rev-vdW-DF2 gives a two-dimensional structure of HfSTe an ionization potential of 5.05 eV.
r2SCAN predicts that Ba2NbN3(001) surface in C2/c (d_slab = 19.7 Å) has an ionization potential of 3.66 eV.
GAM predicts that RbAu2PSe4(010) surface in I222 (d_slab = 8.0 Å) has an ionization potential of 5.26 eV.
r2SCAN gives BaGaGeH(11-20) surface in P3m1 (d_slab = 8.6 Å) an ionization potential of 3.66 eV.